Calculated properties

tetragonal ordered Ga₀.₅Al₀.₅P [P4̄m2], at p = 2 GPa; SCAN; effective mass of electrons: 0.41 m0
cubic strontium ruthenium aluminum oxide Sr₂RuAlO₆ [Fm3̄m]; HSE06 hybrid DFT (remark: not the ground state; doubtful: it includes the strain energy of another functional's geometry); formation energy per atom: -2.4 eV/atom
Ir4Zn3Sn [I4/mmm]; SevenNet-0 (machine-learned potential); VRH shear modulus G: 29.50 GPa; VRH-averaged elastic modulus E: 84.57 GPa; second-order elastic constant C11: 270.7 GPa; second-order elastic constant C12: 162.9 GPa; second-order elastic constant C13: 201.3 GPa; second-order elastic constant C33: 231.3 GPa
cubic strontium hexafluorozirconate (SrZrF₆) [Fm3̄m]; r2SCAN meta-GGA; density: 2.788 g/cm³; nearest-neighbor distance averaged over all atoms: 2.068 Å; lattice constant a: 8.869 Å; average nearest-neighbor distance at the 6-coordinate Zr site: 2.018 Å
trigonal Ge₂MgSSe₂ [P3̄m1]; DFT (PBEsol); second-order elastic constant C33: 106.2 GPa; second-order elastic constant C44: 50.89 GPa; Voigt-Reuss-Hill Poisson ratio ν_VRH: 0.245; longitudinal wave velocity of the polycrystalline aggregate: 5.056 km/s; transverse sound velocity vt of the polycrystalline aggregate: 2.939 km/s; elastic Debye temperature θD: 354.8 K
cubic magnesium tin selenide Mg₂SnSe₄ [Fd3̄m], -0.8% isotropic strain within the (001) plane; HSE06 hybrid DFT; calculated energy gap: 0.5 eV
orthorhombic intermetallic YAl [Cmcm]; LDA (VWN); calculated energy gap: 0.0 eV
orthorhombic SNF₃ [Pnma], at p = 4 GPa; rev-vdW-DF2; calculated energy gap: 3.8 eV
monoclinic potassium tetrachloroplumbate(II) (K₂PbCl₄) [C2/m], +1.6% (001) biaxial strain, out-of-plane dimension fixed; PET-OMAD-S (machine-learned potential); strain energy: 1.712 meV/atom; direction-averaged in-plane stress σip (positive for tension): 0.544 GPa
monoclinic intermetallic WNi₅PtCu₅ [Cm], at p = 2.5 GPa; r2SCAN meta-GGA; lattice constant a: 10.99 Å; lattice parameter b: 3.652 Å; c lattice constant: 6.938 Å; density: 11.81 g/cm³; nearest-neighbor distance averaged over all atoms: 2.473 Å; shortest bond length from Pt to its first coordination sphere: 2.548 Å
trigonal intermetallic PtAg₃Au₃In₅ [P3m1]; HSEsol; volume per atom: 21 Å^3/atom
triclinic intermetallic Ta₁₀Nb₃ [P1̄]; r2SCAN meta-GGA; density of electronic states g(E) within roughly 0.4 eV on either side of the Fermi level: 1.280 states/eV per atom